Within r2SCAN-D4/SMD//B3LYP-D4, the Si–N bond-breaking reaction of SiF₃-NHSiH₃ (a cluster representing silicon nitride) with HF and acetic acid in water (3 further explicit waters, etchant at 1 mol/L, its parts already together, associative path) (remark: this method missed its lab check; ωB97M-V's Si-N barriers are far below those from measured etch rates) is found to have a Gibbs energy of activation at 25 °C taken as the largest increase from the reactants or any preceding minimum of 36.9 kJ/mol and a log10 of the per-bond transition state theory rate in s⁻¹ at 25 °C with 1 M preformed etchant complex of 6.3.
wurtzite GaN containing 8.33 at.% ytterbium relative to total cations (stress-free, one quasi-random Ga44Yb4N48 cell, single domain) was studied in r2SCAN (remark: the same calculation in r2SCAN+rVV10 missed its lab check), where its piezoelectric strain coefficient d33 equals 4.3 pm/V, its piezoelectric strain coefficient d31 equals -2.0 pm/V, its piezoelectric strain coefficient d15 equals -3.1 pm/V and its effective thin-film piezoelectric constant d33,f, clamped in plane, along c equals 3.00 pm/V.
the gas-phase reaction InCpCl2 → InCpCl + Cl was studied in a collision-limit estimate on ωB97M(2)//PBE0-D3(BJ) (remark: not checked against measurements), where its upper-limit estimate of log10(k_∞ / s⁻¹) at T = 200 °C equals -22.8, its upper-limit estimate of log10(k_∞ / s⁻¹) at T = 300 °C equals -15.8 and its upper-limit estimate of log10(k_∞ / s⁻¹) at T = 400 °C equals -10.9.
Within r2SCAN+rVV10//rev-vdW-DF2, the dissociation of adsorbed Nb(N(CH₃)₂)5 into adsorbed Nb(N(CH₃)₂)4 and N(CH₃)₂ on Si-terminated NbSi₂(10-12) (remark: this method puts whole depositions too far uphill) is found to have a reaction energy relative to isolated adsorbed species, without coadsorbate interactions of -2.75 eV.
The removal of one surface atom as MgBr2(g) on MgO(100) from a bare start, with 2.8 O per nm² substituted, each by 2 Br (1.41 nm² cell) was studied in rev-vdW-DF2//r2SCAN+rVV10 (remark: not checked against measurements; a rebuilt layer, which a real surface needn't reach; an upper bound), where its E_rem, lowest value among the sites found, any ligands sourced from the surface equals 2.30 eV.
a free-standing ZrO₂ slab (parent phase: tetragonal P42/nmc, orientation: (112), cation layers: 8) (indexed on a 3.6 × 3.6 × 5.2 Å cell, with 3 × (O replaced by 2 F) on each face per 37 Å² cell) was studied in one-shot HSE06 on r2SCAN+rVV10 orbitals and geometries (remark: not checked against measurements), where its parent-crystal ΔE vs. bulk monoclinic (P21/c) equals 96.6 meV per cation.
Within HSE06 on r2SCAN geometries, an In atom (bonded to 5 O; to 6 O without the defect; 3.89 Å from the defect) at an O vacancy holding two H (charge 0; as two H on metals; the missing O was bonded to 3 In and 1 Zn; nearest metals In at 2.1 Å, In at 2.2 Å, Zn at 2.3 Å, In at 3.1 Å and In at 3.2 Å) in a-InGaZnO (In:Ga:Zn = 10:1:1) (remark: such values missed their lab check, which had only other elements; a learned potential made the glass) is found to have a ¹¹⁵In quadrupolar coupling constant C_Q of -327 MHz.
Within rev-vdW-DF2, OH/Ir(111) is found to have an adsorbate net charge from Bader charge analysis of -0.39 e, a work function shift on adsorption at 1 adsorbate per 1.03 nm² of -0.20 eV and a highest adsorbate normal-mode frequency (harmonic approximation) of 3523 cm-1.
a free-standing (10-10) film of 2 cation layers cut from hexagonal (P-3m1) La2O3 (indexed on a 3.9 × 3.9 × 6.1 Å cell, bare) was studied in r2SCAN on r2SCAN+rVV10 geometries (remark: not checked against measurements; it may have no barrier to the lower form; only metastable), where its γ_surf (mean of both faces) equals 1.35 J/m², its energy relative to the bulk hexagonal (P-3m1) phase equals 1008.0 meV per cation and its magnitude of the vacuum-level step across the film equals 0.00 eV.
An ordered monolayer of the carboxylic acid C5H10O2 (R-COOH → RCOO* + H*, R = butyl, H* on a surface anion) on bare Cu2O(111) (3.23 molecules per nm², 1 per cell) was studied in rev-vdW-DF2 (remark: this kind of calculation missed its lab check; such tilts were far too large; a non-stoichiometric surface may be more stable; includes a rearrangement of the surface), where its chain tilt angle from the surface normal equals 73 degrees.
Within r2SCAN on r2SCAN+rVV10 geometries, the reaction B-C + HF → B-F + H-C of one molecule with one B-C bond in amorphous SiBCN with 8% H (modelled as Si28B24N54C8H10) (at one 1.61 Å bond picked as typical, with the attacked B bonded to 2 N and 1 C, and the leaving C to 1 B and 3 Si at angles of 102°, 110° and 132° to the bond) (remark: the same calculation in r2SCAN+rVV10 missed its lab check on reaction energies; the glass is a bond-switching model; this glass's gap and easiest reactions may be those of defects) is found to have an E(product) − E(empty glass) − E(free molecule) of -0.97 eV.
A surface Ru atom (bonded to H and 9 Ru; level with the adsorbate-free surface's top heavy atom) beside intact adsorbed AlEt3 on bare Ru(0001) (coverage 0.99 per nm²) was studied in RPBE ΔSCF on r2SCAN+rVV10 geometries (remark: its lab check passed, but had no case like this; partly dissociated, with a bond stretched by over 18%), where its Ru 3d5/2 binding energy (referenced to the Fermi level, calibrated to one measured line) equals 279.69 eV and its XPS chemical shift of Ru 3d5/2 from the substrate component equals -0.31 eV.
Within r2SCAN, an In atom (bonded to 6 O; 2.71 Å from the defect) at an O vacancy (charge 0; the missing O was bonded to 4 In; nearest metals In at 1.7 Å, In at 1.9 Å, In at 2.4 Å, In at 2.7 Å and In at 3.5 Å) in a-InGaZnO (In:Ga:Zn = 4:1:1) (remark: such values missed their lab check, which had only other elements; a learned potential made the glass) is found to have a ¹¹⁵In quadrupolar coupling constant C_Q of 234 MHz and an EFG asymmetry parameter η of 0.73.
gaseous GeMe2F⁺ (singlet, cation of: fluorodimethylgermanium) was studied in ωB97X-D3(BJ), where its Hirshfeld charge on Ge equals 0.83 e, its Hirshfeld fragment charge per coordinated methyl group equals 0.16 e and its Hirshfeld charge on F equals -0.16 e.
the gas-phase dissociation CH2SiMe3⁺ (rearranged) → SiMe3⁺ + CH2 (parent molecule: trimethylsilylmethyl radical) was studied in ωB97M-V//ωB97X-D3(BJ) (remark: not checked against measurements), where its ΔE_diss(0 K) equals 4.13 eV.
A free-standing 2.32 nm thick (100) film of Cu [Fm-3m] (13 atomic layers) was studied in PBEsol on rescaled r2SCAN geometries, where its N(E_F) equals 0.291 states/(eV atom).